Calculated properties

crystal & symmetry & system & method & DOS within ~0.2 eV of E_F [states/eV per atom] \\
\hline
Sc₆SiS₅ & C2/m & (010) surface, 16.5 Å thick film & HSE06 hybrid DFT & 0.395 \\